When the anti-ThCr2Si2-type Ce₂BiO₂(1 0 1) surface (3.9 Å film) is calculated with GGA-PBE, the surface formation energy is 0.73 J/m2.

We ran PET-OMat-S (machine-learned potential) on the ordered W₀.₅Mo₀.₅(0 1 0) surface in Cmmm (11.1 Å film) and found that its surface formation energy is 3.01 J/m2.

We ran r²SCAN on the MgZn₂O₃(0 1 0) surface in Imm2 (14.7 Å film) and found that its surface formation energy is 1.17 J/m2.

We ran AM05 on the (11-20) surface of In2GaAl2As5 in R3m (8.3 Å film) (remark: doubtful: it includes the strain energy of another functional's geometry) and found that its surface formation energy is 0.58 J/m2.

We ran PBE+D3(BJ) on the InGaAlP₃(0 1 0) surface in Imm2 (5.9 Å film) (remark: doubtful: it includes the strain energy of another functional's geometry) and found that its surface formation energy is 1.03 J/m2.

When the (10-10) surface of NbRu3Al2 in P-3m1 (7.5 Å film) is calculated with GGA-PBE, the surface formation energy is 2.50 J/m2.

We ran SevenNet-0 (machine-learned potential) on the L11 NiCu(112̄0) surface (6.3 Å film) and found that its surface formation energy is 1.73 J/m2.

We ran GGA-PBEsol on the rock-salt PbSe(0 0 1) surface in Fm3̄m (12.2 Å film) and found that its surface formation energy is 0.23 J/m2.

We ran r²SCAN on the (001) surface of tetragonal WSi2 in I4/mmm (11.8 Å film) (remark: doubtful: it includes the strain energy of another functional's geometry) and found that its surface formation energy is 2.62 J/m2.

We ran GGA-PBEsol on the delafossite PtCoO₂(112̄0) surface (7.0 Å film) and found that its surface formation energy is 1.75 J/m2.

We ran PET-OMat-S (machine-learned potential) on the MoCoNiSi₃(112̄0) surface in R3m (5.7 Å film) and found that its surface formation energy is 1.81 J/m2.

When the ordered Cd₀.₅Zn₀.₅O(112̄0) surface in P3m1 (10.1 Å film) is calculated with r²SCAN (remark: doubtful: it includes the strain energy of another functional's geometry), the surface formation energy is 0.82 J/m2.